Simulation summary

At the DFT (r2SCAN) level, Rb5InPb8 (R-3m) shows a mean electron mass of 0.28 electron masses. At the r2SCAN+U level, MgCoCr4O8 (#119) shows a mean electron mass of 2.70 electron masses. At the r2SCAN+rVV10 level, Rb2GdYTe4 (#164) shows a mean electron mass of 0.62 electron masses. At the r2SCAN+rVV10 level, BiAsSe3 (#11) shows a mean electron mass of 0.26 electron masses. According to DFT (r2SCAN), NaNdS2 (R-3m) has a mean electron mass of 0.55 electron masses. At the r2SCAN+rVV10 level, C6H18Cl2N2O2 (#2) shows a mean electron mass of 1.60 electron masses. At the DFT (r2SCAN) level, CdZn2O3 (Cc) shows a mean electron mass of 0.14 electron masses. At the r2SCAN+rVV10 level, Al2S2IBr (#8) shows a mean electron mass of 0.58 electron masses. At the r2SCAN+rVV10 level, Hg2PBrCl (#12) shows a mean electron mass of 0.33 electron masses. At the DFT (r2SCAN) level, Na2GdTbO4 (#119) shows a mean electron mass of 0.44 electron masses. At the DFT (r2SCAN) level, MgCdS2 (P-4m2) shows a mean electron mass of 0.24 electron masses. At the DFT (r2SCAN) level, Na2Nb4O7(SeO3)4 (#2) shows a mean electron mass of 2.80 electron masses. According to r2SCAN+rVV10, KNaAg2I4 (#23) has a mean electron mass of 0.59 electron masses. At the DFT (r2SCAN) level, NaU3O5S3 (#189) shows a mean electron mass of 1.60 electron masses. According to r2SCAN+U, Rb3MnF7 (#127) has a mean electron mass of 26.00 electron masses. At the r2SCAN+rVV10 level, Tl3U2NpTe6 (C2/m) shows a mean electron mass of 0.35 electron masses. According to DFT (r2SCAN), BeO (I4/m) has a mean electron mass of 0.63 electron masses. According to DFT (r2SCAN), Cu2ScAlO4 (#164) has a mean electron mass of 0.66 electron masses. According to r2SCAN+rVV10, CsNa2As (#59) has a mean electron mass of 0.16 electron masses. At the r2SCAN+rVV10 level, SbH3SO4F6 (#2) shows a mean electron mass of 1.10 electron masses. According to r2SCAN+rVV10, CsNaO (#129) has a mean electron mass of 0.37 electron masses. According to r2SCAN+rVV10, ZnC2O4N4H6 (#7) has a mean electron mass of 1.50 electron masses. At the DFT (r2SCAN) level, Rb3Ag2HAs4O14 (P-1) shows a mean electron mass of 2.80 electron masses. According to r2SCAN+rVV10, CsCuScBr6 (#1) has a mean electron mass of 5.40 electron masses.